DFT results

According to LAK on r2SCAN geometries, a Zn atom (bonded to 4 O; 2.51 Å from the defect) at interstitial H (charge -1; as a hydroxyl; nearest metals Ga at 2.4 Å, Zn at 2.5 Å, Zn at 2.6 Å, In at 2.7 Å and In at 2.8 Å) in amorphous phase of InGaZnO4 (3 K/ps quench) (remark: such values missed their lab check; a learned potential made the glass; metals trap two of the electrons, and in HSE06 such forms are almost never as stable as charge +1; includes a lasting rearrangement of the glass) has a quadrupole coupling C_Q of ⁶⁷Zn of 18.9 MHz.